compound	space group	functional	average volume per atom [Å³/atom]
AgCuS6	No. 12	r2SCAN+rVV10	20.9
Pt8In2As	No. 123	r²SCAN	16.3
Rb2Cu3NpF12	No. 5	r2SCAN+rVV10	15.5
CsNpI6	No. 166	r2SCAN+U	48.8